Simulation summary

HSE06 gives N on O's site next to N on O's site in rutile SnO2 [P42/mnm] (charge 0, spin 1, about C2h symmetry, nucleus: Sn with 6 O at 2.06 to 2.07 Å, 3.79 Å from the atom with the most spin, mean of 4 alike) (remark: the isotropic part lacks core polarization) an a_iso(¹¹⁹Sn) of 6.51 MHz and an A_dip(¹¹⁹Sn) (A∥ = A_iso + 2A_dip) of -0.57 MHz.

rev-vdW-DF2 on r2SCAN+rVV10 geometries gives the reaction Si-O + H2S → Si-SH + H-O of one molecule with one Si-O bond in amorphous SiO₂ with one OH group per six Si atoms (Si₃₆O₇₅H₆ model) (averaged over 3 representative bonds) (remark: the same calculation in r2SCAN+rVV10 missed its lab check on reaction energies; the glass is a bond-switching model; at some sites the attacked bond doesn't fully break) an energy change on reaction, starting from the free gas and the gas-free glass (negative when favoured) of 1.44 eV.

HSE06 predicts that an Al vacancy near the heterointerface of Al₀.₅Ga₀.₅N grown pseudomorphically on GaN(0001) (GaN (000-1) N-face against Al₀.₅Ga₀.₅N, interface 2, 6.0 Å into Al₀.₅Ga₀.₅N, site bonded to 4 N) (remark: one site in one model; a metastable level; the defect moves or rebonds away from this site; a broken-symmetry spin state; this method missed its lab check; includes rebonding) has an ε_vert(+2→+1) − E_VBM(GaN) of 2.61 eV, a relaxation energy after the vertical transition from charge +2 to +1 of 1.98 eV and a mass-weighted displacement ΔQ between charge states +2 and +1 of 10.8 amu^½ Å.

HSE06 predicts that Hf on Al's site next to Mg on Al's site in theta-Al2O3 [C2/m] (charge -1, spin 1/2, on the Al site with 6 O at a mean 1.93 Å and the Al site with 6 O at a mean 1.93 Å, about C1 symmetry, nucleus: Al with 6 O at 1.80 to 1.98 Å, 3.06 Å from the atom with the most spin) (remark: the isotropic part lacks core polarization) has a smallest-magnitude principal component of A(²⁷Al) of 63.9 MHz, a ²⁷Al principal hyperfine constant A_ii (middle in magnitude) of 64.2 MHz and a principal ²⁷Al hyperfine coupling of largest magnitude of 69.1 MHz.